DFT results

tantalum phosphide (Cmcm)
functional: hybrid DFT (HSE06)
volume: 15.1 A^3/atom

InAl3AsSb3 (Cm)
functional: hybrid DFT (HSE06)
volume: 28.9 A^3/atom

strontium aluminate (Pnma)
functional: DFT (r2SCAN)
static k value: 12.6

Na2Ag2ThS4 (C2/m)
functional: PET-OMat-S (machine-learned potential)
lowest zone-center optical phonon frequency (negative if imaginary): 19.49 cm-1

yttrium niobate (I4_1/amd), +1.5% shear strain between [100] and [001]
functional: r2SCAN+D3(BJ)-ATM
orientationally averaged electronic relative permittivity εr,∞: 3.770
long-wavelength index of refraction (isotropic average): 1.942

NaClF6 (R-3)
functional: PET-MAD-S 1.6 (machine-learned potential)
G_VRH: 5.41 GPa
Hill Young's modulus EH: 15.05 GPa
elastic stiffness c11: 23.08 GPa
elastic stiffness c12: 17.60 GPa
elastic stiffness c13: 20.89 GPa
elastic stiffness c33: 61.92 GPa

pyrite-type GeN2 (Pa-3)
functional: DFT (PBEsol)
lowest zone-center optical phonon frequency (negative if imaginary): 215.9 cm-1
lattice thermal conductivity (κxx + κyy + κzz)/3 at room temperature: 71.34 W/mK
average lattice thermal conductivity of the isotopically pure crystal at room temperature: 79.21 W/mK

Hg2GeTe4 (I-42m)
functional: rev-vdW-DF2
remark: without LO-TO splitting
ω_max(Γ): 204 cm-1

PtCu3 (Pm-3m)
functional: r2SCAN+D3(BJ)-ATM+SOC
volume: 12.4 A^3/atom

Mg2CdZnTe4 (Cm), -1.5% uniaxial strain along [010]
functional: DD-RSH-CAM
theoretical electronic band gap: 2.71 eV

V2WSi2 (P4/mbm)
functional: rev-vdW-DF2
remark: doubtful: it includes the strain energy of another functional's geometry
enthalpy of formation: -0.35 eV/atom

MgZn4Se3Te2 (R3m), +1% biaxial strain in the (0001) plane
functional: DFT (r2SCAN)
lowest zone-center optical phonon frequency (negative if imaginary): 29.19 cm-1